Formula  Symmetry  System  Theory  Remark  Nearest-neighbor distance of O at the dislocation core, charge state +1 [Å]  Löwdin atomic charge of O at the dislocation core (defect charge state +1) [e]  Separation between the most favourable binding site and the centre of the dislocation core in charge state +1 [Å]  Excess Voronoi volume of its most stable site in the clean dislocation core, for charge state +1 [%]
GaP  F-43m, #216  substitutional O on the P site at the Ga core of the Lomer edge dislocation, Burgers vector 1/2⟨110⟩, line along ⟨110⟩, glide plane (001), core structure: 5/7 ring, one defect per 15.4 Å of line  DFT (r2SCAN)  the crystal between the cell's cores is strongly sheared  1.92  -0.67  3.7  -6.3
BAs  F-43m, #216  O_As substitutional defect at a 90° Shockley partial with B core, Burgers vector 1/6⟨112⟩, line along ⟨110⟩, glide plane (111), core structure: glide set, with the double-period reconstruction, one defect per 13.5 Å of line  DFT (r2SCAN)  -  1.41  -0.42  1.2  5.0